Calculated properties

We ran GGA-PBEsol on In6Mg6Sr (C2/m) and found that its density of states within about 0.4 eV of the Fermi level is 0.391 states/eV per atom. When vanadium at the cobalt position in Co2B (I4/mcm) (6.25% V doping) is calculated with OFR2, the density of states within about 0.4 eV of the Fermi level is 0.896 states/eV per atom, the spin polarisation near the Fermi level is -43.34 %, the net spin moment of the cell is 14.99 μB and the largest spin moment on one atom is 1.339 μB. When a neutral vacant tellurium site (next to 2 Cr, 1 In and 1 V) in VCr3InTe8 (R3m) (cell size N_atoms = 26) is calculated with r2SCAN+rVV10, the density of states within about 0.4 eV of the Fermi level is 0.356 states/eV per atom, the spin polarisation near the Fermi level is 54.03 %, the net spin moment of the cell is 20.16 μB and the largest spin moment on one atom is 3.365 μB. When mercury at the gallium position (4-fold site) in Al4Ga3ZnSr2 (P-4m2) (site fraction 1/12) is calculated with r²SCAN, the density of states within about 0.4 eV of the Fermi level is 0.242 states/eV per atom. When a neutral vacant lanthanum site (5-fold site) in La2Sb (P4/nmm) (24-atom supercell, La-rich conditions) is calculated with HSE (remark: doubtful: it includes the strain energy of another functional's geometry), the formation energy is 2.67 eV. When the (11-20) surface of LaIrZn (P-6m2) (6.5 Å film) is calculated with r²SCAN, the mean distance to the nearest neighbour is 2.639 Å, the distance between the film's outermost nuclei is 4.306 Å and the shortest distance between two atoms is 2.410 Å. When the (110) surface of Sc2PtSn (P4/mmm) (4.6 Å film) is calculated with r²SCAN, the computed band gap is 0.00 eV. We ran AM05 on PtCoZr2 (Pmc21) (remark: doubtful: it includes the strain energy of another functional's geometry) and found that its formation energy is -0.69 eV/atom.